Within LAK with a full core hole on r²SCAN geometries, an O atom (neighbours Ga at 1.75 Å (which has 3 O), Zn at 1.98 Å (4 O), In at 2.25 Å (6 O); 3.41 Å from the defect) at an O vacancy (charge +2; the missing O was bonded to 2 In and 1 Ga; nearest metals Ga at 2.4 Å, In at 2.4 Å, In at 2.4 Å, Zn at 3.0 Å and In at 3.6 Å) in a-InGaZnO (In:Ga:Zn = 1:2:1) (remark: such values missed their lab check; a learned potential made the glass) is found to have a shift of the onset of the O K-edge absorption (relative to the same atom without the defect) of -1.91 eV and a shift of the centroid of the O K-edge absorption (relative to the same atom without the defect) of 0.06 eV.
Within HSE, substitutional Sc on the Sn site (Sc$_{\mathrm{Sn}}$) in cassiterite (SnO$_2$) (charge 0, spin 1/2, about Cs symmetry, nucleus: Sc with 6 O at 2.02 to 2.26 Å, part of the defect, 2.26 Å from the atom with the most spin) (remark: transition-metal guests' couplings missed their lab check) is found to have a principal ⁴⁵Sc hyperfine value (smallest in size) of -10.1 MHz, a principal ⁴⁵Sc hyperfine value (middle in size) of -10.7 MHz, a principal ⁴⁵Sc hyperfine value (largest in size) of -11.1 MHz and a core-polarization part of the isotropic ⁴⁵Sc hyperfine coupling of 1.15 MHz.
The complex formed by substitutional Zn on the Ga site and a Li interstitial defect (Zn$_{\mathrm{Ga}}$–Li$_{\mathrm{i}}$) in beta-Ga$_2$O$_3$ [C2/m, no. 12] (charge +1, spin 1/2, on the Ga site with 4 O at a mean 1.84 Å, about C1 symmetry, nucleus: Zn with 4 O at 1.85 to 2.02 Å and 1 Li at 2.27 Å, part of the defect, 1.92 Å from the atom with the most spin) was studied in PBEsol on HSE06 geometries (remark: the isotropic part lacks core polarization), where its isotropic ⁶⁷Zn hyperfine coupling a equals -12.6 MHz and its axial ⁶⁷Zn hyperfine coupling b (A∥ = a + 2b) equals -1.75 MHz.
the reaction SiCl$_2$CH$_3$* → CH$_3$* + SiCl$_2$* on Si/Ti-terminated C54-TiSi$_2$(131) (axes a < b < c) was studied in RPBE//rev-vdW-DF2 (remark: not checked against measurements), where its reaction energy (each species adsorbed separately) equals 0.05 eV.
The ligand transfer F* + HCOOH → HCOO* + HF, which hands HCOO to a top Zn atom (originally bonded to 5 F) on ZnF2(110) (1.65 nm² cell) was studied in transition-state theory on ωB97M-V//r²SCAN+rVV10 (remark: r2SCAN+rVV10 missed its lab check on barriers; the products lie above the transition state), where its log10 of the rate constant of crossing the barrier in s⁻¹ (from the adsorbed state, 150 °C) equals 2.2, its log10 of the rate constant of crossing the barrier in s⁻¹ (from the adsorbed state, 250 °C) equals 4.0 and its log10 of the rate constant of crossing the barrier in s⁻¹ (from the adsorbed state, 350 °C) equals 5.3.
An O atom (bonded to 2 In, 1 Ga and 1 Zn; 3.94 Å from the defect) at an O vacancy holding one H (charge +1; as H on metal; the missing O was bonded to 2 In, 1 Ga and 1 Zn; nearest metals Ga at 1.8 Å, Zn at 2.1 Å, In at 2.2 Å, In at 2.5 Å and In at 3.4 Å) in amorphous In-Ga-Zn oxide (In:Ga:Zn = 3:2:1) was studied in LAK on r²SCAN geometries (remark: such values missed their lab check; a learned potential made the glass), where its quadrupole coupling C_Q of ¹⁷O equals -3.61 MHz.
the reaction Zr(CH3O)(CH3)* → Zr(CH3)* + CH3O* on Al-terminated D023-ZrAl3(110) was studied in optB88-vdW//rev-vdW-DF2 (remark: this method puts whole depositions too far uphill), where its reaction energy (each species adsorbed separately) equals 0.36 eV.
A C atom (in C6H15O3Ti; bonded to 2 H, O and C; one of 3 alike) of the adsorbed product of the step O-H* + Ti(OEt)4 → O-Ti(OEt)3* + EtOH on hydroxylated anatase TiO$_2$(001) slab with 4.7 terminally bound OH per nm² of surface (surface concentration Γ = 0.78 nm⁻²) was studied in r²SCAN ΔSCF on r²SCAN+rVV10 geometries (remark: its lab check passed, but had no case like this; the real surface's full reconstruction is left out; the product may have lower forms), where its core-level C 1s binding energy (from the vacuum level of the adsorbate-free surface, calibrated to one measured line) equals 291.81 eV.
A Zn atom (bonded to 4 O at 1.93 to 2.02 Å) (the lower in coupling of 2 such) in a-InGaZnO (In:Ga:Zn = 1:3:6) (pristine structure from quench run 5) was studied in r²SCAN with semicore states (remark: such values missed their lab check; a learned potential made the glass; the sign means little, as η is near 1), where its quadrupole coupling C_Q of ⁶⁷Zn equals -11.0 MHz.
the wet-etch step in which aqueous F⁻ breaks the Si-O bond of the SiO$_2$ cluster model Si(OSiH$_3$)F$_2$-OSiH$_3$ (4 extra explicit H2O, [etchant] = 1 M, associative pathway) was studied in PBE0-D3(BJ)/SMD//B3LYP-D4 (remark: this method missed its lab check), where its Gibbs energy of the reactant complex relative to the separated reactants (25 °C) equals 23.7 kJ/mol, its Gibbs energy of the first transition state relative to the separated reactants (Si-F forms, 25 °C) equals 25.2 kJ/mol, its Gibbs energy of the first intermediate relative to the separated reactants (adduct, 25 °C) equals -4.1 kJ/mol, its Gibbs energy of the second transition state relative to the separated reactants (Si-O forms, 25 °C) equals 21.5 kJ/mol, its Gibbs energy of the second intermediate relative to the separated reactants (adduct, 25 °C) equals 12.3 kJ/mol and its Gibbs energy of the third transition state relative to the separated reactants (3 H transfers, 25 °C) equals 41.6 kJ/mol.
Within HSE, a Ga dangling bond (backed by two As and one O) with added SH near the interface of Al2O3 on cation-terminated In0.5Ga0.5As(001) (0.4 Å into the In0.5Ga0.5As from interface 1, the upper cation-terminated (001) face of In0.5Ga0.5As against Al2O3) (remark: one site in one model; shallow levels aren't counted; a lower structure may be missing) is found to have a stable charge across the gap of In0.5Ga0.5As of 0.00 e.
The etch step (*O)2SiF2 + HCl(g) + NH3(g) → (*O)SiClF2 + *OH + NH3(g) (HCl breaking the Si-O back bond, with NH3 as the proton's relay; once the site has reacted with 1 HF) on a-SiO$_2$ with 4.1 surface OH sites per nm² (central Si with r(Si–F) = 1.57, 1.58 Å and r(Si–O) = 1.60, 1.61 Å before reaction, scissile bond 1.61 Å, A$_{cell}$ = 1.45 nm²) was studied in HSE06-D3(BJ)//r²SCAN+rVV10 with a ωB97M-V cluster correction (remark: r2SCAN+rVV10 missed its lab check on barriers; a higher saddle may lie on the way; a proton is already shared or passed in the adsorbed state; one patch of a glass that a learned potential made; one site of one small amorphous model; the saddle covers only a later part of the step; the surface is metastable, as it has a lower form), where its activation barrier (from the adsorbed state) equals 1.39 eV and its overall barrier (largest rise from any state to a later one, desorption included) equals 1.91 eV.